DFT results

rev-vdW-DF2 predicts that splitting of chemisorbed Nb(CH₃)₂Cl₂ into adsorbed Nb(CH₃)₂Cl and a chlorine adatom on Si-terminated NbSi₂(10-12) (remark: the barrier may be far too high, as the path may not begin at the reactant's lowest pose) has a Nb-Cl bond length in the transition state (breaking bond) of 2.94 Å, a magnitude of the TS imaginary frequency with the slab atoms held fixed of 108 1/cm, a net adsorbate charge at the transition state from Bader analysis of -0.92 e and a ZPE difference between transition state and initial state of -0.02 eV.